Computed values

compound; symmetry; theory; remark; result; experiment
Ba3Bi3CrO3; P63/mmc; r2SCAN; -; "maximum local magnetic moment 2.22 μ_B; μ_0M 0.00 T; Fermi-level spin polarization magnitude 0.0 %; energy of the lowest non-ferromagnetic order relative to the ferromagnetic state -346 meV per magnetic atom"; -
NiMnRh2O6; R3; r2SCAN+U; the magnetic order is undecided; "maximum local magnetic moment 2.91 μ_B; μ_0M 0.58 T; energy of the lowest non-ferromagnetic order relative to the ferromagnetic state 0.0 meV per magnetic atom"; -
MoNiKF6; F-43m, cubic; r2SCAN+U; -; "maximum local magnetic moment 1.77 μ_B; μ_0M 0.44 T; energy of the lowest non-ferromagnetic order relative to the ferromagnetic state 10 meV per magnetic atom"; -
Cr3KS5; P2_1/m, monoclinic; r2SCAN; -; "maximum local magnetic moment 2.75 μ_B; μ_0M 0.20 T; energy of the lowest non-ferromagnetic order relative to the ferromagnetic state -8 meV per magnetic atom"; -
Os3Ni2Hf3B2; Pmc2_1, orthorhombic; r2SCAN; -; "maximum local magnetic moment 0.23 μ_B; μ_0M 0.03 T; Fermi-level spin polarization magnitude 15 %; energy of the lowest non-ferromagnetic order relative to the ferromagnetic state 1 meV per magnetic atom"; -
A-site-ordered perovskite V4Cu3AgO12; -; r2SCAN; -; "maximum local magnetic moment 0.53 μ_B; μ_0M 0.00 T; Fermi-level spin polarization magnitude 100 %"; -
Co4Ni; R-3m; r2SCAN; -; "maximum local magnetic moment 2.08 μ_B; μ_0M 1.81 T; Fermi-level spin polarization magnitude 70 %; energy of the lowest non-ferromagnetic order relative to the ferromagnetic state 117 meV per magnetic atom"; Ni0.2Co0.8 (alloy, hcp, P63/mmc): saturation magnetisation = 1.635 T
VCrLiO3; C2/m, monoclinic; r2SCAN+U; the magnetic order is undecided; "maximum local magnetic moment 2.39 μ_B; μ_0M 0.00 T; energy of the lowest non-ferromagnetic order relative to the ferromagnetic state -181 meV per magnetic atom"; -
MnGa2I8; C2/m; r2SCAN+U+rVV10; -; "maximum local magnetic moment 4.62 μ_B; μ_0M 0.00 T; energy of the lowest non-ferromagnetic order relative to the ferromagnetic state -1 meV per magnetic atom"; -
TiNa2Cl4; Pbam, orthorhombic; r2SCAN; the magnetic order is undecided; "maximum local magnetic moment 1.55 μ_B; μ_0M 0.15 T; energy of the lowest non-ferromagnetic order relative to the ferromagnetic state 0.0 meV per magnetic atom"; -
Ni4Eu3Ca; Pmm2, orthorhombic; r2SCAN; -; "maximum local magnetic moment 6.80 μ_B; μ_0M 1.36 T; Fermi-level spin polarization magnitude 71 %"; -
V3KSb5; P6/mmm, hexagonal; r2SCAN; -; "maximum local magnetic moment 1.23 μ_B; Fermi-level spin polarization magnitude 33 %"; -
Na11HgMo4F22; P-1; r2SCAN+U; -; "maximum local magnetic moment 1.96 μ_B; μ_0M 0.00 T; energy of the lowest non-ferromagnetic order relative to the ferromagnetic state -56.8 meV per magnetic atom"; -
CuFeMn2Sr2P4; Pccm, orthorhombic; r2SCAN; -; "maximum local magnetic moment 3.58 μ_B; μ_0M 0.00 T; Fermi-level spin polarization magnitude 0.0 %; energy of the lowest non-ferromagnetic order relative to the ferromagnetic state -377 meV per magnetic atom"; -
U5Sb3Te; P6_3/mcm, hexagonal; PBE; -; "maximum local magnetic moment 2.49 μ_B; μ_0M 0.72 T; Fermi-level spin polarization magnitude 69 %; energy of the lowest non-ferromagnetic order relative to the ferromagnetic state 36 meV per magnetic atom"; -
Cu6IrO8Cl; Fm-3m; r2SCAN; -; "maximum local magnetic moment 0.57 μ_B; μ_0M 0.00 T; energy of the lowest non-ferromagnetic order relative to the ferromagnetic state -80 meV per magnetic atom"; -